At the RPBE level, Si₂H₆(ads) on clean Cu(111) (coverage 1.14 per nm², reacted: split into 2 × SiH3 (on Cu), 1 Si-Si bond opened) (remark: the same calculation in r2SCAN+rVV10 missed its lab check; other products may be lower) shows a reaction energy for chemisorption from the gas, with reaction at the surface (negative = exothermic) of -0.27 eV.
At the PBEsol level, the calcium interstitial (Caᵢ) in wurtzite gallium nitride [P6₃mc] (at the energy minimum of the migration path) (remark: not checked against measurements) shows a lowest eigenvalue of the elastic dipole tensor in charge state +2, with the Fermi level at the VBM (positive for lattice expansion) of 16.2 eV, an intermediate principal value of the elastic dipole tensor (positive = expansive) for charge state +2, Fermi level at the VBM of 27.3 eV and a largest principal elastic dipole component, q = +2, Fermi level referenced to and set at the VBM (positive sign for lattice dilation) of 27.3 eV.
At the RPBE//rev-vdW-DF2 level, the reaction Al(CH3)Cl2* → AlCl2* + CH3* on Al-terminated Al3Ta(110) (remark: this method puts whole depositions too far uphill) shows a ΔE of reaction with adsorbates at infinite separation of 0.54 eV.
According to HSE06, the fluorine-nitrogen pair (F_O–N_O) in bixbyite indium(III) oxide (most stable geometry for each charge state) (remark: the pair may not be bound; not checked against measurements) has a change in defect formation energy at -1.5% volumetric strain under hydrostatic deformation, charge state +2, Fermi level at the VBM of 86 meV, a change in defect formation energy at +1.5% volumetric strain under hydrostatic deformation, charge state +2, Fermi level at the VBM of -86 meV, a formation energy shift for q = +2 at EF = EV under -2% in-plane biaxial strain on (001), energetically preferred orientation of -73 meV, a formation energy shift for q = +2 at EF = EV under +2% in-plane biaxial strain on (001), energetically preferred orientation of -201 meV, a formation energy at -1% strain under [110] uniaxial stress relative to the unstrained crystal, charge state +2, energetically most favourable orientation, Fermi level at the valence band maximum of -42 meV and a formation energy at +1% strain under [110] uniaxial stress relative to the unstrained crystal, charge state +2, energetically most favourable orientation, Fermi level at the valence band maximum of -67 meV.
At the PBEsol ΔSCF on r2SCAN+rVV10 geometries level, an O atom (bonded to C, and to Ir of the surface) of intact adsorbed acetic acid on Ir(111), with a quarter layer of O in fcc hollows (2×2) (coverage 0.98 per nm²) (remark: not checked against measurements; at best metastable, as a reacted form is lower) shows a BE(O 1s) + Φ(adsorbate-free surface) − BE(O 1s, O bonded to C in AcOH gas) of -0.46 eV.
At the RPBE//r2SCAN+rVV10 level, initially bare rutile TiO2(110), after adsorbing 5.2 HBr per nm² (1.15 nm² cell) (remark: sensitive to the slab's thickness) shows a shift of the vacuum level from the unmodified surface, relative to the potential deep in the slab of 0.24 eV.
According to transition-state theory on rev-vdW-DF2//r2SCAN+rVV10 (no better than guessing on published processes), the initial uptake of (cyclopentadienyl)tris(dimethylamido)hafnium after the inhibitor 2,2,6,6-tetramethyl-3,5-heptanedione (enol) (100 Pa; a layer with a one-molecule gap in each cell wherever it stays) on bare W(110) versus amorphous SiO2 with 4.1 OH per nm² (precursor at 10 Pa) (remark: this method missed its lab check on sticking probabilities; first steps on ideal surfaces, not a film's selectivity; one patch of a glass that a learned potential made; the slab has a lower form; this approach missed its lab check on selectivity; uptake on SiO2 is rough; uptake on W(110) may be too high) has a log10 of the uptake selectivity for W(110) over SiO₂ (ratio of rates) at 150 °C of 0.0, a log10 of the uptake selectivity for W(110) over SiO₂ (ratio of rates) at 250 °C of 0.0 and a log10 of the uptake selectivity for W(110) over SiO₂ (ratio of rates) at 350 °C of 0.0.
According to ωB97M-V//ωB97X-D3(BJ), the gas-phase dissociation TiCp(OH)3 → TiCp(OH)2 + OH (remark: not checked against measurements) has a bond dissociation energy (BDE) at 0 K of 3.83 eV.